{"compound": "hafnium telluride HfTe", "system": "(11-20)-oriented film, about 7 Å thick, with S for the outermost Te", "method": "rMS-RPBEl", "mean density of states in a window of roughly ±0.2 eV centred on EF [states/eV per atom]": 0.480}
{"compound": "Y6Si2SbTe3", "space_group": "P-1", "system": "neutral Sb antisite on the Si site, 36-atom cell, from the pure elements", "method": "r2SCAN+SOC", "remark": "doubtful: it includes the strain energy of another functional's geometry", "ΔEf [eV]": -0.91}
{"compound": "intermetallic Ta2VRu5 (100) surface", "space_group": "Pbam", "system": "5.3 Å film", "method": "BEEF-vdW", "remark": "doubtful: it includes the strain energy of another functional's geometry", "surface energy σ [J m-2]": 2.92}
{"compound": "GaAl4PSb4 (100) surface", "space_group": "Imm2", "system": "6.4 Å film", "method": "DFT-HSE06", "theoretical lowest direct bandgap [eV]": 0.866}